First-principles data

1. non-crystalline InGaZnO4 formed by cooling at 3 kelvin per picosecond, O atom (bonded to 2 In, 1 Ga and 1 Zn; 3.68 Å from the defect) at an O vacancy (charge 0; the missing O was bonded to 1 In, 1 Ga and 2 Zn; nearest metals Ga at 1.6 Å, Zn at 1.9 Å, Zn at 2.5 Å, In at 2.5 Å and Ga at 3.5 Å): LAK on r2SCAN geometries (remark: such values missed their lab check; a learned potential made the glass) quadrupole coupling C_Q of ¹⁷O -2.93 MHz